First-principles data

When a polar o-phase (Pca21) HfO$_2$ (101) film with 8 layers of metal ions and vacuum on both sides (polar axis c, bare) is calculated with HSE06 on r²SCAN+rVV10 geometries (remark: not checked against measurements), the parent bulk phase energy with the monoclinic (P21/c) bulk set to zero is 72.4 meV per cation.
We ran PBEsol on r²SCAN+rVV10 geometries on a polar o-phase (Pca21) Hf$_{0.5}$Zr$_{0.5}$O$_2$ (111) film with 3 layers of metal ions and vacuum on both sides (polar axis c, Hf and Zr in alternate planes, with 4 × (O replaced by 2 F) on each face per 45 Å² cell) (remark: not checked against measurements) and found that its parent bulk phase energy with the monoclinic (P21/c) bulk set to zero is 55.2 meV per cation.
When an unsupported 2-cation-layer ZrO$_2$ (010) slab cleaved from the centrosymmetric orthorhombic Pbcn phase (indexed on a 5.0 × 5.6 × 5.2 Å cell, bare) is calculated with PBEsol on r²SCAN+rVV10 geometries (remark: not checked against measurements), the parent bulk phase energy with the monoclinic (P21/c) bulk set to zero is 159.5 meV per cation.